DFT results

## Rb2S2 (space group P-62m)
r2SCAN+rVV10 results
shear modulus G: 8 GPa
Young's modulus E: 22 GPa